First-principles data

formula, symmetry, case, method, remark, lowest ω_opt(Γ) (< 0 if imaginary) [cm⁻¹]
LaSnO2Br, No. 107, -, SevenNet-l3i5+D3(BJ) (machine-learned potential), -, 68.73
Mg2CdHgSe4, I-42m, -, r²SCAN, -, 37.22
Zr6FeIn5, No. 71, -, PET-OMat-S (machine-learned potential), -, 52.47
NiOF3, No. 12, -, rVV10, -, -92.58
Ba4PbO5, I4, -, SevenNet-0 (machine-learned potential), -, -65.53
UV2, Fd-3m, -, LDA, -, 97.56
ScRuC2, No. 129, -, PET-OMat-S (machine-learned potential), -, 89.29
Ir7Ga, No. 225, -, SevenNet-0 (machine-learned potential), -, 37.68
Mo2Co4PtGeSi4, No. 107, -, MACE-MPA-0 (machine-learned potential), -, 76.38
In2CoSn, No. 216, -, SevenNet-0 (machine-learned potential), -, -83.19
Ni8Al, No. 139, -, EAM (force field), -, 153.9
Co2AuSn, P4/mmm, "+2% biaxial strain in the (100) plane, other dimensions held", PBEsol, -, 76.61
Ga3BPAs2Sb, No. 1, -, PET-OMAD-S (machine-learned potential), -, 81.65
CO2, No. 136, 1 GPa, vdW-DF3-opt1, -, 121.8
Ti3Pt4, No. 139, -, PET-OMat-S (machine-learned potential), -, 59.86
SrMgGa4, No. 187, -, PET-OMat-S (machine-learned potential), -, 50.46
ordered Ge2.5Si2.5C, No. 8, -, PET-OMat-S (machine-learned potential), -, 47.31
Hg5Se4Te, P3m1, -, Stillinger-Weber (force field), -, 12.83
Zr8Ir5RhNi2, No. 8, -, PET-OMat-S (machine-learned potential), -, 55.02
Ge4Sn2S3Se3, Cm, -, PBEsol, -, -62.27
MnCoNi6, No. 25, -, MEAM (force field), -, 150.7
Ag2AlH5, No. 123, -, SevenNet-l3i5 (machine-learned potential), -, -814.3
Ga2AlAs3, No. 119, -, GFN1-xTB (tight binding), -, 58.66
C2H2N2S2, Pbca, at 1.5 GPa, CHGNet 0.3.0+D3(BJ) (machine-learned potential), doubtful: it relaxed to a cell whose proportions differ from the given one's by over 8%, 19.07
Pd3GeSe5, No. 146, -, SevenNet-0 (machine-learned potential), -, 41.51
Cd3Hg3TeS3Se2, Cm, -, Stillinger-Weber (force field), -, 47.21
Po2As2Se, No. 166, -, PET-MAD-S 1.6+D3(BJ) (machine-learned potential), -, -40.97
C18H19Br2FeN6O3S2, No. 9, -, rVV10, -, 17.18
Ag2AlGaS4, No. 82, -, PET-MAD-S 1.6+D3(BJ) (machine-learned potential), -, 39.21
TiPtGe, No. 129, -, PBEsol, -, 87.36
Mn3PbGe2, No. 191, -, PBEsol, -, 76.78
Ba2Au3, No. 166, -, MACE-MPA-0 (machine-learned potential), -, 43.78